First-principles data

Crystal  Space group  Functional  Remark  Highest Γ-point phonon frequency [1/cm]
ordered Hg0.75Cd0.25Te  #215  r2SCAN+rVV10  without LO-TO splitting  146